harmonic transition-state theory on rev-vdW-DF2 run on the reaction Ti(CH3CH(CH3)O)4* + H* → Ti(CH3CH(CH3)O)3* + CH3CH(CH3)OH* on Al-terminated γ-TiAl(110) (remark: this method missed its lab check on barriers) finished: log₁₀(k_1/s⁻¹), forward step, per site with θ = 1 for each adsorbed reactant, T = 200 °C = -7.1, log₁₀(k_1/s⁻¹), forward step, per site with θ = 1 for each adsorbed reactant, T = 300 °C = -3.2, log₁₀(k_1/s⁻¹), forward step, per site with θ = 1 for each adsorbed reactant, T = 400 °C = -0.5, log10 of the site-normalized backward rate constant in s⁻¹ at unit coverages, 300 °C = 6.8
harmonic transition-state theory on rev-vdW-DF2 run on N(CH3)2(ads) → CH3NCH2(ads) + H(ads) on Si-terminated C54-phase TiSi2(111) (remark: this method missed its lab check on barriers) finished: log10 of the forward rate coefficient in s⁻¹ at 200 °C = 1.6, log10 of the forward rate coefficient in s⁻¹ at 300 °C = 3.5, log10 of the forward rate coefficient in s⁻¹ at 400 °C = 4.9, log10 of the site-normalized backward rate constant in s⁻¹ at unit coverages, 300 °C = 4.0
harmonic transition-state theory on RPBE//rev-vdW-DF2 run on elementary step cyclo[C(O)CCHCHCHCHCHCH]* + O* -> cyclo[C(O)CCCHCHCHCHCH]* + OH* on the Cu(111) surface finished: log₁₀(k_1/s⁻¹), forward step, per site with θ = 1 for each adsorbed reactant, T = 200 °C = 3.4, log₁₀(k_1/s⁻¹), forward step, per site with θ = 1 for each adsorbed reactant, T = 300 °C = 5.3, log₁₀(k_1/s⁻¹), forward step, per site with θ = 1 for each adsorbed reactant, T = 400 °C = 6.6, log10 of the site-normalized backward rate constant in s⁻¹ at unit coverages, 300 °C = 3.9
harmonic transition-state theory on RPBE//rev-vdW-DF2 run on AlCl3* + ScCl3* → AlCl4* + ScCl2* on Al3Sc(111) (Al/Sc termination) (remark: only an estimate, as no saddle converged; further bonds break past the saddle) finished: log₁₀(k_1/s⁻¹), forward step, per site with θ = 1 for each adsorbed reactant, T = 200 °C = 0.7, log₁₀(k_1/s⁻¹), forward step, per site with θ = 1 for each adsorbed reactant, T = 300 °C = 2.9, log₁₀(k_1/s⁻¹), forward step, per site with θ = 1 for each adsorbed reactant, T = 400 °C = 4.5
harmonic transition-state theory on optB88-vdW//rev-vdW-DF2 run on the reaction HCHO* → HCO* + H* on Ir(211) (remark: the same calculation in rev-vdW-DF2 missed its lab check on barriers) finished: log10 of the forward rate coefficient in s⁻¹ at 200 °C = 11.6, log10 of the forward rate coefficient in s⁻¹ at 300 °C = 11.8, log10 of the forward rate coefficient in s⁻¹ at 400 °C = 12.0, log10 of the site-normalized backward rate constant in s⁻¹ at unit coverages, 300 °C = 5.3, log10 of the reactive sticking probability at 300 °C = 0.0
harmonic transition-state theory on RPBE//rev-vdW-DF2 run on SiH3F* → SiH2F* + H* on the Si-terminated tetragonal WSi2(112) surface finished: log10 of the forward rate coefficient in s⁻¹ at 200 °C = 8.3, log10 of the forward rate coefficient in s⁻¹ at 300 °C = 8.8, log10 of the forward rate coefficient in s⁻¹ at 400 °C = 9.2, log10 of the site-normalized backward rate constant in s⁻¹ at unit coverages, 300 °C = -0.4, log10 of the reactive sticking probability at 300 °C = -7.0
harmonic transition-state theory on r2SCAN+rVV10//rev-vdW-DF2 run on reaction Al(N(CH3)2)(CH3)* → Al(N(CH3)2)* + CH3* on W(110) (remark: the same calculation in rev-vdW-DF2 missed its lab check on barriers) finished: log10 of the forward rate coefficient in s⁻¹ at 200 °C = 5.6, log10 of the forward rate coefficient in s⁻¹ at 300 °C = 6.6, log10 of the forward rate coefficient in s⁻¹ at 400 °C = 7.3, log10 of the site-normalized backward rate constant in s⁻¹ at unit coverages, 300 °C = 5.0
harmonic transition-state theory on RPBE//rev-vdW-DF2 run on AlClF2* → AlF2* + Cl* on Al/Rh-terminated RhAl(110) finished: log10 of the forward rate coefficient in s⁻¹ at 200 °C = 10.0, log10 of the forward rate coefficient in s⁻¹ at 300 °C = 10.4, log10 of the forward rate coefficient in s⁻¹ at 400 °C = 10.7, log10 of the site-normalized backward rate constant in s⁻¹ at unit coverages, 300 °C = 9.8, log10 of the reactive sticking probability at 300 °C = 0.0
harmonic transition-state theory on RPBE//rev-vdW-DF2 run on reaction Ni(cyclo[C(CHCH3)CHCHCHCH])(EtCp)* → Ni(EtCp)* + cyclo[C(CHCH3)CHCHCHCH]* on Si-terminated NiSi2(111) finished: log10 of the forward rate coefficient in s⁻¹ at 200 °C = 10.6, log10 of the forward rate coefficient in s⁻¹ at 300 °C = 10.9, log10 of the forward rate coefficient in s⁻¹ at 400 °C = 11.2, log10 of the site-normalized backward rate constant in s⁻¹ at unit coverages, 300 °C = -4.8
harmonic transition-state theory on optB88-vdW//rev-vdW-DF2 run on elementary step Rh(CH2CHCH2)3* → Rh(CH2CHCH2)2(CH2CHCH)* + H* on H-covered Rh(111) with 12.7 preadsorbed H atoms per nm², 1.57 nm² of surface per periodic cell (remark: the same calculation in rev-vdW-DF2 missed its lab check on clean surfaces' barriers; may be too fast, as any rise to the separated fragments isn't counted) finished: log10 of the forward rate coefficient in s⁻¹ at 200 °C = 7.9, log10 of the forward rate coefficient in s⁻¹ at 300 °C = 8.7, log10 of the forward rate coefficient in s⁻¹ at 400 °C = 9.3
harmonic transition-state theory on RPBE//rev-vdW-DF2 run on the reaction CH3N(CH3)CH2C* → CH3N(CH3)CHC* + H* on Al/Ni-terminated NiAl(110) finished: log10 of the forward rate coefficient in s⁻¹ at 200 °C = 4.2, log10 of the forward rate coefficient in s⁻¹ at 300 °C = 5.8, log10 of the forward rate coefficient in s⁻¹ at 400 °C = 6.9, log10 of the site-normalized backward rate constant in s⁻¹ at unit coverages, 300 °C = 6.2
harmonic transition-state theory on rev-vdW-DF2 run on *CH2C(O)O + *O → *CHC(O)O + *OH on Ru(10-11) (remark: this method missed its lab check on barriers) finished: log₁₀(k_1/s⁻¹), forward step, per site with θ = 1 for each adsorbed reactant, T = 200 °C = -2.4, log₁₀(k_1/s⁻¹), forward step, per site with θ = 1 for each adsorbed reactant, T = 300 °C = 0.4, log₁₀(k_1/s⁻¹), forward step, per site with θ = 1 for each adsorbed reactant, T = 400 °C = 2.4, log10 of the site-normalized backward rate constant in s⁻¹ at unit coverages, 300 °C = 5.4
harmonic transition-state theory on optB88-vdW//rev-vdW-DF2 run on SiCl2SiCl3(ads) → SiCl3(ads) + SiCl2(ads) on ScSi(010) (Sc/Si termination, cell axes c < a < b) (remark: the same calculation in rev-vdW-DF2 missed its lab check on barriers; a bond is so stretched that an adsorbate may be little more than its pieces; only an estimate, as no saddle converged; further bonds break past the saddle) finished: log10 of the forward rate coefficient in s⁻¹ at 200 °C = 10.0, log10 of the forward rate coefficient in s⁻¹ at 300 °C = 10.5, log10 of the forward rate coefficient in s⁻¹ at 400 °C = 10.9
harmonic transition-state theory on r2SCAN+rVV10//rev-vdW-DF2 run on SiHF2* ⟶ SiF2* + H* at the Si-terminated (011) facet of PtSi (lattice constants b < a < c) (remark: the same calculation in rev-vdW-DF2 missed its lab check on barriers) finished: log10 of the forward rate coefficient in s⁻¹ at 200 °C = 7.3, log10 of the forward rate coefficient in s⁻¹ at 300 °C = 8.1, log10 of the forward rate coefficient in s⁻¹ at 400 °C = 8.7, log10 of the site-normalized backward rate constant in s⁻¹ at unit coverages, 300 °C = 5.2
harmonic transition-state theory on RPBE//rev-vdW-DF2 run on the reaction cyclo[C(CH2CH3)CH2CH2CHCH]* → EtCpH* + H* on Co(0001), EtCpH: 1-ethylcyclopentadiene finished: log10 of the forward rate coefficient in s⁻¹ at 200 °C = 9.6, log10 of the forward rate coefficient in s⁻¹ at 300 °C = 10.2, log10 of the forward rate coefficient in s⁻¹ at 400 °C = 10.7, log10 of the site-normalized backward rate constant in s⁻¹ at unit coverages, 300 °C = 7.7
harmonic transition-state theory on r2SCAN+rVV10//rev-vdW-DF2 run on the reaction COH* → OH* + C* on Si-terminated hexagonal MoSi2(10-11) (remark: the same calculation in rev-vdW-DF2 missed its lab check on barriers) finished: log10 of the forward rate coefficient in s⁻¹ at 200 °C = 5.6, log10 of the forward rate coefficient in s⁻¹ at 300 °C = 6.8, log10 of the forward rate coefficient in s⁻¹ at 400 °C = 7.6, log10 of the site-normalized backward rate constant in s⁻¹ at unit coverages, 300 °C = -8.4
harmonic transition-state theory on r2SCAN+rVV10//rev-vdW-DF2 run on the reaction HCOOH* → CHOH* + O* on Ni(111) (remark: the same calculation in rev-vdW-DF2 missed its lab check on barriers) finished: log10 of the forward rate coefficient in s⁻¹ at 200 °C = 1.2, log10 of the forward rate coefficient in s⁻¹ at 300 °C = 3.1, log10 of the forward rate coefficient in s⁻¹ at 400 °C = 4.4, log10 of the site-normalized backward rate constant in s⁻¹ at unit coverages, 300 °C = 3.6, log10 of the reactive sticking probability at 300 °C = -6.2
harmonic transition-state theory on optB88-vdW//rev-vdW-DF2 run on elementary step BH2OC(CH3)(CHC(CH3)(O))* → BHOC(CH3)(CHC(CH3)(O))* + H* over the Mo(111) slab (remark: the same calculation in rev-vdW-DF2 missed its lab check on barriers) finished: log10 of the forward rate coefficient in s⁻¹ at 200 °C = 12.7, log10 of the forward rate coefficient in s⁻¹ at 300 °C = 12.8, log10 of the forward rate coefficient in s⁻¹ at 400 °C = 12.8, log10 of the site-normalized backward rate constant in s⁻¹ at unit coverages, 300 °C = 8.5, log10 of the reactive sticking probability at 300 °C = 0.0
harmonic transition-state theory on optB88-vdW//rev-vdW-DF2 run on the reaction CoCl* + H* → Co* + HCl* on Si-terminated CoSi2(111) (remark: the same calculation in rev-vdW-DF2 missed its lab check on barriers) finished: log₁₀(k_1/s⁻¹), forward step, per site with θ = 1 for each adsorbed reactant, T = 200 °C = 0.4, log₁₀(k_1/s⁻¹), forward step, per site with θ = 1 for each adsorbed reactant, T = 300 °C = 2.8, log₁₀(k_1/s⁻¹), forward step, per site with θ = 1 for each adsorbed reactant, T = 400 °C = 4.4, log10 of the site-normalized backward rate constant in s⁻¹ at unit coverages, 300 °C = 10.4
harmonic transition-state theory on RPBE//rev-vdW-DF2 run on conversion of Ta(NH)Cl* + H* to Ta(NH)* + HCl* on the N termination of ε-TaN(10-11) (remark: freeing the products takes more than this barrier; probably too high; only an estimate, as no saddle converged; a reactant or product has no intact minimum) finished: log₁₀(k_1/s⁻¹), forward step, per site with θ = 1 for each adsorbed reactant, T = 200 °C = -21.4, log₁₀(k_1/s⁻¹), forward step, per site with θ = 1 for each adsorbed reactant, T = 300 °C = -15.2, log₁₀(k_1/s⁻¹), forward step, per site with θ = 1 for each adsorbed reactant, T = 400 °C = -10.9
harmonic transition-state theory on rev-vdW-DF2 run on reaction Al(CH3)2(Cp)* → Al(CH3)(Cp)* + CH3* on Al-terminated θ-CuAl2(001) (remark: this method missed its lab check on barriers) finished: log10 of the forward rate coefficient in s⁻¹ at 200 °C = 11.6, log10 of the forward rate coefficient in s⁻¹ at 300 °C = 11.9, log10 of the forward rate coefficient in s⁻¹ at 400 °C = 12.1, log10 of the reactive sticking probability at 300 °C = -0.1
harmonic transition-state theory on RPBE//rev-vdW-DF2 run on bond scission in adsorbed C2H6 to give 2 CH3* on the N/Ti-terminated surface of TiN(100) (remark: the reactant is unbound in this method, so this means little) finished: log10 of the forward rate coefficient in s⁻¹ at 200 °C = -20.9, log10 of the forward rate coefficient in s⁻¹ at 300 °C = -15.2, log10 of the forward rate coefficient in s⁻¹ at 400 °C = -11.1
harmonic transition-state theory on rev-vdW-DF2 run on surface reaction chain-C6(ads) → 2 CCC(ads) on the Si-terminated (10-12) surface of NbSi2, chain-C6: a chain of bare carbon atoms (remark: this method missed its lab check on barriers; the surface itself rearranges) finished: log10 of the forward rate coefficient in s⁻¹ at 200 °C = -3.0, log10 of the forward rate coefficient in s⁻¹ at 300 °C = 0.1, log10 of the forward rate coefficient in s⁻¹ at 400 °C = 2.2, log10 of the site-normalized backward rate constant in s⁻¹ at unit coverages, 300 °C = -4.7
harmonic transition-state theory on r2SCAN+rVV10//rev-vdW-DF2 run on the reaction AlHF2* → AlHF* + F* on Al-terminated RuAl(100) (remark: the same calculation in rev-vdW-DF2 missed its lab check on barriers) finished: log10 of the forward rate coefficient in s⁻¹ at 200 °C = 0.2, log10 of the forward rate coefficient in s⁻¹ at 300 °C = 2.4, log10 of the forward rate coefficient in s⁻¹ at 400 °C = 4.0, log10 of the site-normalized backward rate constant in s⁻¹ at unit coverages, 300 °C = 8.8, log10 of the reactive sticking probability at 300 °C = 0.0